Computed values

crystal, symmetry, case, theory, density of states within about 0.4 eV of the Fermi energy [states/eV per atom]
CaY2SnN, #123, "neutral calcium-on-yttrium antisite defect (CaY), 30-atom supercell", r²SCAN, 0.360